Computed values

At the r²SCAN level, BeAlSiO3N (P21/m, #11) shows a ρ of 3.02 g/cm³, an energy above the convex hull of competing phases of 40 meV atom⁻¹ and a cohesive energy E_c of 6.28 eV atom⁻¹.

According to r²SCAN, Sn3P4 (P-43m, #215) has a ρ of 4.49 g/cm³, an energy above the convex hull of competing phases of 81 meV atom⁻¹ and a cohesive energy E_c of 3.30 eV atom⁻¹.

At the r²SCAN level, Hf2InC MAX phase (P63/mmc) shows a ρ of 11.44 g/cm³, an energy above the convex hull of competing phases of -37 meV atom⁻¹, a cohesive energy E_c of 6.55 eV atom⁻¹ and a DOS(E_F) of 0.23 per eV per atom. Experiment gives it a density of 11.57 g/cm³ (theoretical density from lattice parameters).

At the r2SCAN+U level, LaCu7O12 (Im-3, #204) shows a ρ of 6.62 g/cm³ and an energy above the convex hull of competing phases of 83 meV atom⁻¹.

According to r²SCAN, AcTaO4 (P21/c) has a ρ of 8.39 g/cm³ and a cohesive energy E_c of 7.25 eV atom⁻¹.

According to r²SCAN, In3S4 (I-43d, #220) has a ρ of 5.03 g/cm³, a cohesive energy E_c of 3.31 eV atom⁻¹ and a DOS(E_F) of 0.367 per eV per atom.

At the r²SCAN level, Y3AlN (Pm-3m, #221) shows a ρ of 4.71 g/cm³, an energy above the convex hull of competing phases of -74 meV atom⁻¹, a cohesive energy E_c of 5.21 eV atom⁻¹ and a DOS(E_F) of 0.40 per eV per atom.

At the r²SCAN level, Ti3CN2 (C2/c, #15) shows a ρ of 5.25 g/cm³, an energy above the convex hull of competing phases of -3 meV atom⁻¹, a cohesive energy E_c of 6.86 eV atom⁻¹ and a DOS(E_F) of 0.32 per eV per atom.